We ran PBE on the (100) surface of ordered Sn$_{0.5}$Si$_{0.5}$ (Pmma, no. 51) (6.4 Å slab, dangling bonds saturated with H) (remark: doubtful: the gap is so narrow that the bands may be crossed or inverted) and found that its computed minimum direct band gap is 0.080 eV.
When the (10-10) surface of InBi (P63/mmc) (7.2 Å film) is calculated with PBEsol, the density of states N(E) averaged over approximately E$_F$ ± 0.2 eV is 0.515 states/eV per atom.